First-principles data

clean Mo(110), surface Mo atom (bonded to 10 Mo, and to N of the adsorbate; 0.1 Å above the adsorbate-free surface's top heavy atom; one of 2 alike) beside intact adsorbed NH2, areal coverage of 0.89 per square nanometer by r2SCAN ΔSCF on r2SCAN+rVV10 geometries => core-level Mo 3d5/2 binding energy (from the Fermi level, calibrated to one measured line) 227.83 eV, core-level Mo 3d5/2 binding-energy shift (relative to the substrate's own line) -0.07 eV, initial-state part of the Mo 3d5/2 shift (relative to the substrate's own line) 0.05 eV, final-state (screening) part of the Mo 3d5/2 shift (relative to the substrate's own line) -0.12 eV